Simulation summary

We ran HSE06 hybrid DFT on Gd2Te2O7 (Fd-3m) and found that its calculated band gap is 2.0 eV.
We ran r2SCAN meta-GGA on Zr₈Re (R3̄) and found that its modulus of elasticity in shear is 16 GPa and its elastic modulus (E) is 45 GPa.
We ran r2SCAN meta-GGA on the (100) facet of Y₂AgBiAl₂Ti₂O₁₂ (P1) (remark: may be polar) and found that its surface energy is 1.2 J/m^2.
When BaCa₂Cd₄Zn₂P₆ (C2/m) is calculated with r2SCAN meta-GGA, the net magnetization is 0.0 μ_B/atom.
We ran r2SCAN meta-GGA on Ca4ScN3 (R-3m) and found that its smallest principal plasma frequency ħω_p is 0.35 eV, its principal plasma energy ratio ħω_p,mid/ħω_p,max is 1, its integrated solar absorptance A_sol of an optically flat surface is 69 %, its daylight transmittance at a film thickness of 10 nm is 71 %, its localized surface plasmon resonance quality factor −ε1/ε2 at 633 nm is 0.00 and its reflectance R at λ = 633 nm is 18 %.
We ran r2SCAN meta-GGA on MgZr₃C (Pm3̄m) and found that its bulk modulus K is 125 GPa.
We ran the free ion's multiplets on HoHg₃ (P6₃/mmc) and found that its 300 K effective moment of the f-block ion in the free-ion limit is 10.5 Bohr magnetons.
We ran r2SCAN meta-GGA on NaNi4O5 (C2/m) and found that its V/N is 9 Å³ per atom.